formula  space group  case  functional  remark  result
NiCl$_2$ bulk  R-3m  etch reaction NiCl2(s) + NH3(g) → NiCl2(NH3)(g)  HSE06-D3(BJ)//r2SCAN+rVV10  only r2SCAN+rVV10 has a lab check's verdict  overall reaction energy per removed atom 1.28 eV
monoclinic zirconium dioxide  P2$_1$/c  Zr$_{i}$ defect, charge -1, spin 1/2, about C1 symmetry, nucleus: Zr with 7 O at 2.10 to 2.36 Å and 1 Zr at 2.63 Å, 5.11 Å from the atom with the most spin  HSE  -  atomic spin population (Voronoi partitioning) 0.157 electrons; local s-channel spin population (PAW-sphere projection) 0.012 electrons; d-orbital spin population in the atom's PAW sphere 0.122 electrons
gaseous CCl2I  -  name: dichloroiodomethyl radical  binary-encounter-Bethe (BEB) theory on Hartree-Fock orbitals with an ωB97M-V threshold  not checked against measurements  rate coefficient for ionization by electron impact (Maxwell–Boltzmann distribution, k_BT_e = 2 eV) 4.8e-16 m³/s; rate coefficient for ionization by electron impact (Maxwell–Boltzmann distribution, k_BT_e = 3 eV) 3.4e-15 m³/s; rate coefficient for ionization by electron impact (Maxwell–Boltzmann distribution, k_BT_e = 5 eV) 2e-14 m³/s; rate coefficient for ionization by electron impact (Maxwell–Boltzmann distribution, k_BT_e = 10 eV) 9.7e-14 m³/s
organosilicate glass (SiCOH) in porous form (methyl:Si = 2:3, cell formula Si$_{27}$C$_{18}$O$_{45}$H$_{54}$)  -  reaction Si-CH3 + NH3 → Si-NH2 + CH4 of one molecule with one Si-CH3 bond, lowest located in a site search for this bond type  rev-vdW-DF2 on r2SCAN+rVV10 geometries  the same calculation in r2SCAN+rVV10 missed its lab check on reaction energies; the glass is a bond-switching model  net reaction energy (zero at infinitely separated molecule and glass, byproduct evolved as free gas, exothermic negative) -0.72 eV
wurtzite Al0.67Sc0.33N with Y on 8.33% of the cation sites  -  (0001) film at -3% biaxial strain, one quasi-random Al28Sc16Y4N48 cell, single domain  DFT-LDA  not checked against measurements  stiffness tensor element c$_{11}$ 285 GPa; stiffness tensor element c$_{12}$ 164 GPa; stiffness tensor element c$_{13}$ 136 GPa; stiffness tensor element c$_{33}$ 243 GPa; stiffness tensor element c$_{44}$ 70 GPa
amorphous InGaZnO4 of low density (5.24 g/cm³)  -  Ga atom (bonded to 4 O; 3.33 Å from the defect) at an O vacancy holding one H (charge +1; as H on metal; the missing O was bonded to 1 In, 1 Ga and 1 Zn; nearest metals In at 2.1 Å, Zn at 2.4 Å, Ga at 3.3 Å, In at 3.5 Å and Zn at 3.7 Å)  LAK on r2SCAN geometries  such values missed their lab check; a learned potential made the glass; includes a lasting rearrangement of the glass  ⁷¹Ga C_Q 14.8 MHz
amorphous Si$_2$N$_2$O with surface coverages of 1.7 nm⁻² for NH$_2$, 3.4 nm⁻² for OH and 3.4 nm⁻² for NH  -  reaction O-H* + Ge2H6 → O-GeH2(GeH3)* + H2, 1.18 nm² supercell  r2SCAN+rVV10  this method missed its lab check on barriers; its edge-sharing tetrahedra may be unusually reactive; one patch of a glass that a learned potential made; the slab has a lower form  surface reaction barrier starting from the adsorbed state 1.73 eV; energy of the transition state with respect to the separated reactants 1.25 eV
beta-Si$_3$N$_4$ (0001) surface, 6.0 NH$_2$/nm² + 6.0 NH/nm²  -  reaction N-H* + Ta(NtBu)(NEt2)3 → N-Ta(NtBu)(NEt2)2* + HNEt2 (first ligand exchange), 1.50 nm² surface cell  r2SCAN+rVV10  -  d(H–N) at the TS (bond formed) 1.32 Å; d(Ta–N) at the TS (bond formed) 2.46 Å; d(N–H) at the TS (bond cleaved) 1.32 Å; d(Ta–N) at the TS (bond cleaved) 2.24 Å; lower bound on the imaginary mode frequency at the first-order saddle point 1255 1/cm
aqueous conversion of [Co(C6H6O7)(H2O)3] (octahedral, quartet, ligand bound by 1 alcohol OH and 2 carboxyl O, protonated at carboxyl O and coordinated alcohol O) to [Co(C6H6O7)(H2O)5] (octahedral, quartet, ligand bound by 1 carboxyl O, protonated at alcohol O and carboxyl O)  -  balanced by liquid water; ligand, in any protonation state: citrate  r2SCAN-D4/SMD//B3LYP-D4 with no outer waters  not checked against measurements  change in standard Gibbs free energy at 25 °C 10.2 kJ mol⁻¹
amorphous In-Ga-Zn oxide (In:Ga:Zn = 4:1:1)  -  O atom (bonded to 4 In at 2.07 to 2.32 Å), defect-free, quenched sample 3  LAK on r2SCAN geometries  such values missed their lab check; a learned potential made the glass  oxygen-17 quadrupolar coupling C_Q -2.51 MHz
Pca21-phase Hf$_{0.5}$Zr$_{0.5}$O$_2$ doped with 3.12% Y and 3.12% Gd (cation-site basis) and containing 1.56% compensating O vacancies (O-site basis)  -  no applied stress, random alloy modelled by one Hf$_{15}$Zr$_{15}$YGdO$_{63}$ SQS, single-domain, axis convention: 1 the longest axis, 3 parallel to P on the fluorite-referenced branch  DFT-LDA  not checked against measurements  piezoelectric coefficient d$_{33}$ -3.2 pm/V; piezoelectric coefficient d$_{31}$ -0.1 pm/V; piezoelectric coefficient d$_{32}$ -2.8 pm/V; piezoelectric coefficient d$_{15}$ -1.3 pm/V; piezoelectric coefficient d$_{24}$ 8.3 pm/V; thin-film piezoelectric coefficient d33,f along c, substrate-clamped -4.26 pm/V
2H-aluminum nitride  -  N$_{i}$ defect, charge -2, spin 1/2, about Cs symmetry, nucleus: N with 4 Al at 1.88 to 1.91 Å, 5.12 Å from the atom with the most spin  HSE  this charge is never the stable one  a$_{iso}$(¹⁴N) 4.81 MHz; dipolar hyperfine coupling T of ¹⁴N (A∥ = A$_{iso}$ + 2T) 0.91 MHz; ¹⁴N quadrupole coupling constant e²qQ/h -0.26 MHz; EFG asymmetry (V$_{xx}$ − V$_{yy}$)/V$_{zz}$ 0.56; atomic spin population (Voronoi partitioning) 0.018 electrons; local s-channel spin population (PAW-sphere projection) 0.002 electrons
4H-SiC  P63mc  Ca on Si's site, on the quasi-cubic site of Si, net spin 1 μB at charge +1 and 2 μB at charge 0  HISS  the spin is unsure; may be a broken-symmetry spin state; such values missed their lab check  E$_{rel}$ (q = +1, from the q = 0 geometry) 0.50 eV; S$_{HR}$ in charge state +1, from the geometry of charge state 0 9.0; effective phonon frequency ħΩ for charge state +1 in the +1/0 configuration coordinate diagram 50 meV; E$_{rel}$ (q = 0, from the q = +1 geometry) 0.47 eV; S$_{HR}$ in charge state 0, from the geometry of charge state +1 8.3; effective phonon frequency ħΩ for charge state 0 in the +1/0 configuration coordinate diagram 50 meV
P42/nmc tetragonal ZrO$_2$, Co on 9.38% of cation sites, compensating O vacancies on 4.69% of O sites  -  σ = 0, single SQS configuration, Zr$_{29}$Co$_3$O$_{61}$  DFT-LDA  the same calculation in r2SCAN+rVV10 missed its lab check  energy relative to the polar o-phase (Pca2_1) -54.1 meV per formula unit
a free-standing (001) film of 3 cation layers cut from rutile (P42/mnm) GeO2  -  bare, held to its symmetry  r2SCAN+rVV10  not checked against measurements; keeps its phase only while its symmetry is held  surface stress σ$_s$ parallel to the 4.40 Å side of the cell (+ tensile, − compressive) 4.14 N/m; diagonal component of the surface stress tensor perpendicular to the 4.40 Å lattice vector (tension taken as positive) 4.13 N/m; abs. shear surface stress (along the 4.40 Å cell axis) 4.51 N/m
gaseous MoF4Cl2  -  name: dichlorotetrafluoromolybdenum  CCSD(T)//ωB97X-D3(BJ)  not checked against measurements  ionization energy without geometry relaxation 12.33 eV; adiabatic ionization energy 11.00 eV